DFT results

Compound & System & Method & Remark & Result \\
\hline
gas-phase proton-transfer reaction Ta(NH$_{2}$)Cl$_{4}$ + NH$_{3}$ → Ta(NH$_{2}$)$_{2}$Cl$_{3}$ + HCl & - & ωB97X-D3(BJ) & - & reacting Ta-Cl bond length in reactant 1 2.32 Å; Mayer bond index for the Ta-Cl bond that reacts in the first reactant 1.09; Ta partial charge in the first reactant (Hirshfeld scheme) 0.64 e; length of the hydrogen–nitrogen bond that reacts in the second reactant 1.01 Å; Mayer's bond order for the reacting hydrogen-nitrogen bond in the second-listed reactant 1.00 \\
β-Si3N4(0001) with 6.0 NH2 and 6.0 NH per nm² & reaction N-H* + Zr(OMe)4 → N-Zr(OMe)3* + MeOH (first ligand exchange), 1.50 nm² cell & RPBE//r2SCAN+rVV10 & not checked against measurements & initial-state adsorption energy ΔE$_{ads}$ (negative if energetically favourable) 0.16 eV; net energy change from isolated reactants to isolated products 1.03 eV; ΔE$_{rxn}$ (separated reactants → separated products, best site found) 1.15 eV; reaction energy from isolated reactants to adsorbed products (before desorption) 0.72 eV; desorption energy of the gaseous byproduct 0.31 eV \\
reaction AlH3(N(CH3)3)* → AlH2(N(CH3)3)* + H* on Al/Ni-terminated NiAl(110) precovered with 3.0 (EtCp) per nm² & 1.64 nm² cell & rev-vdW-DF2 & this method missed its lab check on clean surfaces' barriers; any barrier to entering the layer is left out & E$_{TS}$ − E(gas-phase reactant) -0.99 eV \\
amorphous Ga-Zn-O with Ga:Zn = 5:1 & Ga atom (bonded to 4 O at 1.81 to 1.87 Å), defect-free, quenched sample 8 & HSE06 on r2SCAN geometries & such values missed their lab check; a learned potential made the glass & NQCC C_Q for Ga-71 12.6 MHz \\
solid Sn(C7H11N2)2 (C7H11N2 has SMILES CN(C)Cc1ccc[n-]1) & molecular crystal, space group P21/c, 4 formula units per primitive cell & rev-vdW-DF2 & - & frequency of the lowest optical mode at the Γ point 19 cm^-1 \\
amorphous ZrF$_{4}$ model & reaction Zr* + 4 F* + 3 HBr(g) → Zr vacancy + ZrFBr3(g) + 3 HF(g) at a top Zr atom (originally bonded to 6 F), 1.39 nm² cell & RPBE//r2SCAN+rVV10 & r2SCAN+rVV10 missed its lab check on which materials etch; one site of one small amorphous model & net reaction energy per atom removed 2.04 eV \\
O at an interstitial site in amorphous In-Ga oxide (In:Ga = 1:2 at. ratio) & - & r2SCAN meta-GGA & a learned potential made the glass; not checked against measurements; it may sooner change its charge at some sites; a lower hop is often missed & standard deviation over sites of the lowest single-hop barrier (charge -2, the spare oxide ion moves on) 0.29 eV \\
rhombohedral YOF & Sc$_{Y}$ & r2SCAN meta-GGA & may be far off, from a poor partition & Bader charge of the Sc atom in charge state 0 2.13 e; Bader charge of the Sc atom in charge state -1 1.86 e; Bader charge of the Sc atom in charge state -2 2.09 e \\
amorphous Ta2O5 with 4.7 OH per nm² & surface Ta atom (bonded to 5 O, and to N of the adsorbate; 3.8 Å below the adsorbate-free surface's top heavy atom) beside intact adsorbed aniline, coverage 0.79 per nm² & r2SCAN ΔSCF on r2SCAN+rVV10 geometries & its lab check passed, but had no case like this; one small patch, and a learned potential made the glass; the surface is metastable, as it has a lower form; its calibration, in a metal, may not carry over; less sure for a transition metal in a compound & Ta 4f7/2 BE (vs. E$_{vac}$ of the adsorbate-free surface, one-point calibration to experiment) 30.78 eV \\
InGaZnO$_{4}$ with an amorphous structure & O atom (bonded to 1 In, 1 Ga and 1 Zn; 3.39 Å from the defect) at an O vacancy holding one H (charge -1; as H on metal; the missing O was bonded to 3 In; nearest metals In at 1.7 Å, In at 1.8 Å, In at 2.2 Å, Zn at 3.1 Å and In at 3.2 Å) & r2SCAN meta-GGA & such values missed their lab check; a learned potential made the glass; it may ionize in a larger cell; metals trap two of the electrons, and in HSE06 such forms are almost never as stable as charge +1 & ¹⁷O quadrupole coupling constant (C_Q) 4.28 MHz; quadrupolar asymmetry parameter η$_{Q}$ 0.68 \\
reaction Ru(C6H6)* + O* → Ru(cyclo[CCHCHCHCHCH])* + OH* on Ru(0001) & - & harmonic transition-state theory on r2SCAN+rVV10//rev-vdW-DF2 & the same calculation in rev-vdW-DF2 missed its lab check on barriers; an adsorbate's ring lies on the surface, and has nearly left its metal & log10 of the reverse reaction rate per site in s⁻¹ at unit coverages and 300 °C 1.4 \\
GaAs & Fe$_{Ga}$, net spin 5 μB at charge 0 and 4 μB at charge -1 & r2SCAN meta-GGA & - & mass-weighted displacement ΔQ between charge states 0 and -1 1.05 amu^½ Å; peak atomic displacement for the 0/-1 charge-state pair 0.03 Å \\